First-principles data

one-shot HSE06 on r²SCAN+rVV10 orbitals and geometries run on unsupported (001) nanosheet comprising 6 cationic layers of orthorhombic Pca21-ZrO2, polar axis c, 1×2 cell, with 1 × (O²⁻ added on the positive face and O²⁻ taken off on the negative face) per 53 Å² cell (remark: not checked against measurements; the k-mesh can miss a band edge) finished: ionization potential E_vac − E_VBM at the positively polarized surface = 7.66 eV, ionization potential (IP) of the negative polar face = 8.27 eV, electron affinity χ of the positively poled surface = 3.10 eV, EA (negative polar face) = 3.70 eV, theoretical VBM–CBM gap (counting any surface states) = 4.56 eV
PBEsol run on rutile-based superlattice of TiO2 and GeO2 layered parallel to the (001) plane, 5 and 1 cation planes in turn, stress-free, space group C2/m, the ideal rutile cell's axes a ≤ b (remark: the same calculation in r2SCAN+rVV10 missed its lab check; undoped rutile TiO2 comes out much too soft) finished: a-axis soft-mode frequency = 64 cm^-1, soft-mode frequency (E ∥ b) = 64 cm^-1, ω_soft (E ∥ c) = 90 cm^-1, relative weight of the soft mode in the phonon part of the permittivity (E ∥ a) = 0.36, soft-mode fraction of the ionic dielectric constant along b = 0.36, proportion of the ionic dielectric response along c arising from the soft phonon = 0.71
r²SCAN+rVV10//rev-vdW-DF2 run on SiH3SiH(ads) on HfSi(210) (Si-term., b < c < a) (remark: the same calculation in rev-vdW-DF2 missed its lab check; an adsorbate has partly split) finished: formation energy with SiH4(g) and H2(g) as reference states = -1.33 eV
HSE06 run on defect complex of Mg_Ga and H near the interface of amorphous HfO2 on amorphous InGa3Zn2O8, 2.9 Å into the amorphous InGa3Zn2O8 from interface 1 (remark: one site in one model; this method missed its lab check) finished: isotropic HFCC (17O) of the atom with the largest spin population, charge state +1 = -60.0 MHz
LDA run on monoclinic P21/c Hf0.25Zr0.75O2 with 12.5% cation-site Gd doping and 3.12% of O sites vacant for charge compensation, stress-free, one quasi-random Zr21Hf7Gd4O62 cell (remark: not checked against measurements) finished: minimum pseudocubic lattice parameter = 5.130 Å, pseudocubic lattice parameter bpc, with apc ≤ bpc ≤ cpc = 5.190 Å, longest edge of the pseudocubic cell = 5.270 Å
r²SCAN+rVV10 run on polar o-HfO2 with 6.25% of the cations replaced by Sc and 1.56% of the O sites left vacant as compensation, (001) film at -2% biaxial strain, one quasi-random Hf30Sc2O63 cell finished: Sc effective coordination number = 6.3, mean Sc bond length = 2.117 Å, Hf effective coordination number = 6.7, mean Hf bond length = 2.112 Å, O effective coordination number = 3.4, mean O bond length = 2.111 Å
HSE06 on r²SCAN geometries run on amorphous InGaZnO4 of low density (5.24 g/cm³), Ga atom (bonded to 4 O; 3.97 Å from the defect) at an O vacancy holding two H (charge 0; as two H on metals; the missing O was bonded to 2 In and 2 Zn; nearest metals Zn at 2.1 Å, In at 2.2 Å, Zn at 2.6 Å, In at 3.2 Å and Ga at 3.4 Å) (remark: such values missed their lab check; a learned potential made the glass; includes a lasting rearrangement of the glass) finished: C_Q (e²qQ/h) of ⁷¹Ga = 20.8 MHz
a mean-field microkinetic model on RPBE//rev-vdW-DF2 (worse than guessing on published processes) run on thermal ALD of Ni2Si on Ni-terminated δ-Ni2Si(100) (axes b < a < c) from NiCp(NO), then SiH3N(CH3)2, doses: 10 Pa for 2 s then 100 Pa for 10 s, with 5 s purges (remark: this model missed its lab check; the precursor already loosens a ligand as it lands; the model has no sink for the precursor's carbon, so any that stays limits growth; saturation is unsure, as dense layers rebuild the surface; no growth of Ni2Si, with solid C favoured; that may be false, as this functional puts deposition too far uphill) finished: net Ni atom uptake per ALD cycle at 200 °C = 0.00 atoms/nm², net Si atom uptake per ALD cycle at 200 °C = 0.00 atoms/nm², net Ni atom uptake per ALD cycle at 300 °C = 0.00 atoms/nm², net Si atom uptake per ALD cycle at 300 °C = 0.00 atoms/nm²